Tl2MoO4 (C2); an optimally tuned hybrid (PBE-based); tuned share of exact exchange at short range 54.4 %; spread of the Wannier function that it's tuned on 2.18 Å²
SnGeO3 (R-3); an optimally tuned hybrid (PBE-based); tuned share of exact exchange at short range 39.5 %; spread of the Wannier function that it's tuned on 2.10 Å²